Computed values

Within DFT-r2SCAN, triclinic ScTe5 (space group No. 2) is found to have a formation energy of -0.53 eV per atom.
rhombohedral Sn3Se4 (space group No. 166) was studied in DFT-r2SCAN, where its density equals 5.85 g/cm³, its energy above competing phases equals 44 meV/atom, its cohesive energy equals 3.24 eV/atom and its states at Fermi level equals 0.37 per eV per atom.
Within Boltzmann equation in r2SCAN+rVV10, with K's mass set to 87.6, orthorhombic MnK2Se2 (space group No. 72) (temperature: 300, mass of: K, mass: 87.6) (remark: without scattering by spins) is found to have a lattice thermal conductivity along b at 300 K by the Boltzmann equation in r2SCAN, with one element's mass changed of 0.75 W/(m K) and a lattice thermal conductivity along c at 300 K by the Boltzmann equation in r2SCAN, with one element's mass changed of 1.74 W/(m K).
tetragonal IrNa4O4 (space group No. 87) (temperature: 300) was studied in DFT-HSE06 (remark: without scattering by spins), where its lattice thermal conductivity in its best direction at 300 K by the Boltzmann equation in HSE06 equals 4.25 W/(m K), its mean lattice thermal conductivity with one isotope of each element at 300 K by the Boltzmann equation in HSE06 equals 4.08 W/(m K), its lattice thermal conductivity along a at 300 K by the Boltzmann equation in HSE06 equals 4.25 W/(m K), its lattice thermal conductivity along b at 300 K by the Boltzmann equation in HSE06 equals 4.25 W/(m K) and its lattice thermal conductivity along c at 300 K by the Boltzmann equation in HSE06 equals 3.71 W/(m K).
Within DFT-r2SCAN, Re7Ni9 (space group I4/mmm) is found to have a bulk modulus of 295 GPa.
MgSb2Te4 (space group R-3m) was studied in phonons at Γ and the response to a field (r2SCAN+rVV10), where its static permittivity, as AMSET was given it equals 72.2 and its polar phonon's effective energy equals 19 meV.
Within DFT-r2SCAN, tetragonal Zn2Mn6CN (space group No. 123) is found to have a formation energy of -0.25 eV per atom.
Within DFT-r2SCAN, SrCa2Lu6O12 (space group P-6) is found to have a lattice thermal conductivity along a at 300 K by the Boltzmann equation in r2SCAN of 1.39 W/(m K), a lattice thermal conductivity along b at 300 K by the Boltzmann equation in r2SCAN of 1.39 W/(m K), a lattice thermal conductivity along c at 300 K by the Boltzmann equation in r2SCAN of 3.87 W/(m K), a free path beyond which half of the heat is carried at 300 K by the Boltzmann equation in r2SCAN of 6.6 nm, a mean lattice thermal conductivity with one isotope of each element at 300 K by the Boltzmann equation in r2SCAN of 2.22 W/(m K) and a share of the heat-carrying phonons' scattering that is by four-phonon collisions at 300 K by the Boltzmann equation in r2SCAN of 11.7 %.